DFT results

[r²SCAN] Al5Cu3Y2 [Ibam]: interband ε2 (0.5 eV) = 80, interband ε2 (0.75 eV) = 39, interband ε2 (1 eV) = 28, interband ε2 (1.25 eV) = 20, interband ε2 (1.5 eV) = 14, interband ε2 (2 eV) = 14
[r²SCAN] AlNi5P [P4/mmm]: states at the Fermi level per eV per atom of its element (Ni 3d) = 0.15, states at the Fermi level per eV per atom of its element (Al 3p) = 0.098, states at the Fermi level per eV per atom of its element (P 3p) = 0.094
[r2SCAN+rVV10] Cl6In2Np [P4_2/mnm]: distance to the next valence band of its spin = 0.31 eV
[r²SCAN] Ni5Si [Cmmm]: volume = 10.4 Å³ per atom